Computed values

Task: estimate the r2SCAN+rVV10 result for hexagonal Pd₂CuAl (P6̄m2, No. 187) (at p = 4 GPa).
Answer: mean density of states in a window of roughly ±0.2 eV centred on EF 0.462 states/eV per atom

Q: What does PBEsol give for Lu2CoAl8 (P4/mmm) (at 3 GPa)?
A: The calculated energy gap is 0.00 eV.

Task: estimate the MACE-MPA-0 (machine-learned potential) result for eta-AuSn₄ (Ccce, No. 68) ((001) biaxial strain, ε∥ = +1%, ε⊥ = 0).
Answer: strain-induced change in total energy 1.814 meV per atom and average in-plane stress (σxx + σyy)/2 (tensile > 0) 1.074 GPa

Task: estimate the rSCAN result for monoclinic Al₆PAs₅ (Pm, No. 6) (-4.5% (001) biaxial strain).
Answer: electron band mass 0.30 m_e

Task: estimate the PBE+D3(BJ) result for TiSnS3Se (P3m1).
Answer: ρ_calc 4.422 g/cc, mean nearest-neighbour distance 2.526 angstrom, a-axis lattice constant 3.571 angstrom, c lattice constant 11.62 angstrom and average nearest-neighbor distance at the 6-coordinate Ti site 2.460 angstrom

Task: estimate the PET-OMAD-S (machine-learned potential) result for monoclinic PdNiSi₂ (P2₁, No. 4).
Answer: V/N 12.6 Å^3/atom

Q: What does PBEsol give for a sheet of GaTe?
A: The wavenumber of the lowest-lying optical phonon at the Brillouin zone centre (negative if imaginary) is 43.07 cm-1.

Task: estimate the PBE result for rhombohedral Rh₃Cu₃Al₂ (R3̄m, No. 166).
Answer: E_form -0.28 eV/atom

Task: estimate the PBEsol result for rhombohedral InGaAl₂P₄ (R3m, No. 160) (-1% (0001) biaxial strain).
Answer: V/N 21.2 Å^3/atom

Task: estimate the PBEsol result for NaLaS2 (R-3m) (remark: without LO-TO splitting).
Answer: maximum zone-center phonon frequency (no LO-TO splitting) 241 cm-1

Task: estimate the rev-vdW-DF2 result for trigonal TaSbCl (P3m1, No. 156) (at p = 8 GPa).
Answer: mean density of states in a window of roughly ±0.2 eV centred on EF 0.431 states/eV per atom and mean carrier speed at the Fermi energy 5.525 10⁵ m/s

Q: What does LDA give for tetragonal In₃GaAs₂P₂ (P4̄m2, No. 115) (remark: doubtful: it includes the strain energy of another functional's geometry)?
A: The E_form is -0.20 eV/atom.